DFT results

[PBEsol on HSE06 geometries] 4H-SiC (No. 186), O atom occupying a C lattice site next to a S atom occupying a C lattice site, 4H polytype, charge +1, spin 1/2, on the hexagonal site of C and the hexagonal site of C, about C1 symmetry, nucleus: Si with 3 C at 1.83 to 1.85 Å and 1 S at 2.17 Å, 4.55 Å from the atom with the most spin (remark: probably depends on the cell's size; sensitive to the k-mesh): net spin within the atom's Voronoi cell = 0.012 electrons
[r2SCAN on r2SCAN+rVV10 geometries] α-cristobalite SiO₂(101) surface with 4.9 single silanol groups per nm², C atom (in a molecule with no bond to the surface; bonded to 2 H, O and C; one of 3 alike) of intact adsorbed Sb(OEt)3, coverage 0.61 per nm² (remark: less sure, as electrons probably drifted into a level that the hole pulls down): Bader charge of C with the core hole (hole charge included) = -0.59 e, Bader electron gain ΔN of the adsorbate in response to core ionization (overestimates the transferred charge) = 0.07
[r2SCAN molecular dynamics] GaN(0001) with three F for every four top Ga atoms, recoil ejection of F from the surface, kick along the outward normal to the F atom, which has 2 F-Ga bonds to the surface and lies 0.50 Å below the highest atom, 1.05 nm² cell at 0 K (remark: not checked against measurements): est. post-escape outward K.E. of F (recoil energy 6.17 eV) = 0.02 eV, est. post-escape outward K.E. of F (recoil energy 6.509 eV) = 0.35 eV, est. post-escape outward K.E. of F (recoil energy 8.575 eV) = 2.40 eV
[rev-vdW-DF2//r2SCAN+rVV10] H-terminated Si(100)-(2×1) (one H per dimer atom), etch step (*Si)2(*SiH)Si• + CCl4(g) → (*Si)2(*SiH)SiCl + CCl3(g) (the dangling bond taking Cl from CCl4), 1.18 nm² cell (remark: r2SCAN+rVV10 missed its lab check on barriers; no saddle was found; semilocal DFT tends to lower or remove radicals' barriers; the barrier from the intact adsorbed state is unknown): overall reaction barrier, taken as the greatest climb from any state to a later one on the energy profile including desorption = 0.22 eV
[harmonic transition-state theory on rev-vdW-DF2] CH₃CH₂OH* → CH₂CH₂OH* + H* on EtCp-precovered Mo(110) (2.3 EtCp/nm²), 1.75 nm² cell (remark: this method missed its lab check on clean surfaces' barriers): base-10 logarithm of the forward reaction rate constant in s⁻¹ at 200 °C = 3.8, base-10 logarithm of the forward reaction rate constant in s⁻¹ at 300 °C = 5.1, base-10 logarithm of the forward reaction rate constant in s⁻¹ at 400 °C = 6.0, common logarithm of the rate constant of the back reaction in s⁻¹ per site, at 300 °C and unit coverages = 4.2, log10(reaction probability per collision from the gas) at 300 °C, site blocking by the layer ignored = -7.0
[HSE06 hybrid DFT] interstitial O near the interface of amorphous HfO2 on amorphous In2O3, 6.9 Å into the amorphous In2O3 from interface 1, bonded to 2 O at charge +2, bonded to 4 In at charge -2 (remark: one site in one model; its depth differs with its charge): net spin magnetic moment in charge state +2 = 0.00 μB, closest-neighbor bond length of the O atom, to another O, charge state +2 = 1.412 angstrom, partial charge of the oxygen atom from intrinsic atomic orbitals, charge state +2 = 0.00 e
[r2SCAN+rVV10] hexafluorobutadiene adsorbed on amorphous HfO2 with 6.7 F per nm², coverage 0.84 per nm², intact (remark: not checked against measurements; one small patch, and a learned potential made the glass; the surface is metastable, as it has a lower form): adsorption energy (negative if bound) = -0.96 eV
[r2SCAN+rVV10] Ga₂O₃ in the amorphous state, one Kr atom, at one cell's lowest site, centred 2.58 Å from the nearest atom of the undisturbed glass, closest contact Kr to O 2.89 Å, at rest (remark: a learned potential made the glass): Bader atomic charge Q(Kr) = 0.00 e, greatest distance moved by any atom of the glass = 0.32 angstrom, host strain energy = 0.20 eV
[LAK ΔSCF on r2SCAN geometries] indium gallium oxide (amorphous, 1 In per 5 Ga), Ga atom (with a share of the trapped electrons; neighbours O at 1.92, 1.95 and 1.96 Å; H at 2.03 Å; nearest metal Ga at 2.38 Å; 1.36 Å from the defect) at an O vacancy holding one H (charge -1; as H on metal; the missing O was bonded to 3 Ga; nearest metals Ga at 1.4 Å, Ga at 1.9 Å, Ga at 2.0 Å, Ga at 3.2 Å and Ga at 3.5 Å) (remark: not checked against measurements; a learned potential made the glass; metals trap two of the electrons, and in HSE06 such forms are almost never as stable as charge +1; without the cell's charged background, about 0.2 eV higher per unit of positive charge): ΔBE(Ga 2p) relative to the Ga mean in the defect-free film = -0.32 eV
[optB88-vdW on rev-vdW-DF2 geometries] clean Re(0001), ordered monolayer of the carboxylic acid C13H26O2 (R-COOH → RCOO* + ½ H2, R = dodecyl) (remark: this kind of calculation missed its lab check): SAM packing density with the lowest energy per adsorbate (3.81 vs 4.36 vs 5.08) = 4.36 molecules/nm²
[HSE06 on r2SCAN geometries] low-density amorphous InGaZnO₄ (5.24 g/cm³), O atom (neighbours Ga at 1.84 Å (which has 3 O), Zn at 1.99 Å (4 O), In at 2.04 Å (4 O); 3.5 Å from the defect) at an O vacancy holding one H (charge 0; as H on metal; the missing O was bonded to 2 In, 1 Ga and 1 Zn; nearest metals Zn at 1.7 Å, Ga at 1.9 Å, In at 2.3 Å, In at 2.6 Å and In at 3.9 Å) (remark: not checked against measurements; a learned potential made the glass; this form is never the stable one in HSE06): ¹⁷O isotropic hfcc = -66.4 MHz, smallest-magnitude principal value of the ¹⁷O hyperfine tensor = -54.0 MHz, oxygen-17 principal hyperfine parameter A of intermediate magnitude = -54.9 MHz, ¹⁷O HFC tensor principal value of greatest magnitude = -90.2 MHz
[r2SCAN meta-GGA] NiSi (nickel silicide) (No. 62), Ir hopping between interstitial positions, axes b < a < c: net atomic charge of Ir from Bader analysis, lowest-energy state = -2.06 e, m_Ir, lowest-energy state = 0 μB, ground-state relaxation volume = 19.3 Å^3, shortest Ir-Si distance in the lowest-energy state = 2.33 angstrom, shortest Ir-Ni distance in the lowest-energy state = 2.64 angstrom
[BEEF-vdW on rev-vdW-DF2 geometries] clean Al(111), ordered monolayer of the phosphonic acid C11H25O3P (R-PO(OH)2 → RPO3H* + ½ H2, R = undecyl), 4.15 molecules per nm², 2 per cell (remark: this kind of calculation missed its lab check; such changes were mostly too negative; a thicker slab binds a little more weakly): work function shift ΔΦ on coating = -1.66 eV
[RPBE//r2SCAN+rVV10] otherwise clean Ge(001)-2×1 with in-plane strain ε∥ = −3.0%, reaction SiH2Cl* → SiH2* + Cl* (decomposition of an adsorbed fragment; the group's Cl moves to a surface Ge atom that is three or more bonds from its site, and its Si atom bonds to a surface Ge atom that is two bonds from its site) at the two atoms of one dimer (Ge-SiH2Cl and Ge-Cl), 2.41 nm² cell (remark: r2SCAN+rVV10 missed its lab check on barriers; a higher saddle may lie on the way; a state with two lone dangling bonds may have a lower, spin-polarized form; other bonds change too; the reference surface relaxed to a lower form): activation energy Ea = 1.29 eV, reverse activation energy = 0.47 eV
[DD-PBE0 on HSE06 geometries] monoclinic ZrO2 (P21/c), Mg on Zr's site next to a vacancy of O, charge +1, spin 1/2, on the O site with 3 Zr at a mean 2.09 Å, about C1 symmetry, nucleus: Zr with 7 O at 2.09 to 2.34 Å, 3.9 Å from the atom with the most spin (remark: this charge is never the stable one; the isotropic part lacks core polarization): b(⁹¹Zr) (axial hf coupling, A∥ = a + 2b) = 0.09 MHz
[PBE0-D3(BJ)//ωB97X-D3(BJ)] gas-phase ligand exchange Ni(Me-amd)2 + BH3 → NiH(Me-amd) + BH2N(C(CH3)(NCH3))(CH3), Me-amd: N,N'-dimethylacetamidinate (remark: not checked against measurements; spin-contaminated): H(TS) − ΣH(isolated starting reactants) at 298 K for step 1 of 2 on the singlet path = -137.0 kJ/mol